| crystal | system | theory | remark | ΔE_B(S 2p) relative to the perfect crystal [eV] | initial-state term of ΔE_B(S 2p) (defective minus perfect crystal) [eV] | final-state term of the S 2p CLS (referenced to the defect-free bulk) [eV] |
|---|---|---|---|---|---|---|
| zinc-blende ZnS | H interstitial next to Ag at the Zn position (H_i–Ag_Zn), charge 0, atom: S with 3 Zn at 2.29 to 2.31 Å and 1 Ag at 2.42 Å, 2.4 Å from the defect | r²SCAN ΔSCF | such values missed their lab check, which had only other elements | -0.33 | -0.30 | -0.03 |